Computed values

formula & symmetry & theory & remark & result \\
\hline
MgAl$_{2}$ZrO$_{6}$ & P4/mmm & PBEsol & doubtful & electron effective mass 0.66 electron masses \\
La$_{2}$RuGaO$_{6}$ & P4/mmm & PBE & - & density of states within about 0.2 eV of the Fermi level 0.306 states/eV per atom; spin polarisation near the Fermi level -25.27 %; largest spin moment on one atom 0.497 μB \\
Ca$_{2}$PbHfO$_{6}$ & I4/m & WC & - & computed smallest direct gap 2.337 eV \\
Pb$_{2}$ZrSiO$_{6}$ & Amm2 & r2SCAN+rVV10 & doubtful: it includes the strain energy of another functional's geometry & formation energy -2.59 eV per atom \\